When the hcp Ru (11-24)[1-100] symmetrical tilt grain boundary containing Co (substitutional (Ru replaced), solute loading 1.55 atoms per nm²) is calculated with PBEsol + Landauer transport (remark: the same calculation in r2SCAN missed its lab check on pure metals' clean boundaries; what a magnetic solute adds depends strongly on the functional; the functionals differ on the solute's moment; may not be converged; its magnetic state is unsure), the Δγ_GB (specific resistance change from the clean GB) is -0.010 fΩ m², the resistance–area product (RA) is 0.731 fΩ m², the electron reflection coefficient R (mean) is 56.2 % and the Landauer G/A is 0.7683 ×10¹⁵ S/m².
When Cl at the Σ5 (210)[001] symmetric tilt grain boundary in fcc Ir (substituting for Ir, 6.05 solute atoms per nm²) is calculated with r2SCAN + Landauer transport (remark: this method missed its lab check on pure metals' clean boundaries), the Δγ_GB (specific resistance change from the clean GB) is 0.34 fΩ m², the resistance–area product (RA) is 0.798 fΩ m², the electron reflection coefficient R (mean) is 62.1 % and the Landauer G/A is 0.7779 ×10¹⁵ S/m².